According to BEEF-vdW against the same mixture relaxed again, Mo3C2H (P63/mmc) (compare: mixture) has a BEEF-vdW decomposition energy ΔEd (compound minus competing-phase mixture) of 90 meV atom⁻¹. At the BEEF-vdW against the same mixture relaxed again level, Nb8Si (C2/m) (compare: mixture) shows a BEEF-vdW decomposition energy ΔEd (compound minus competing-phase mixture) of 10 meV atom⁻¹.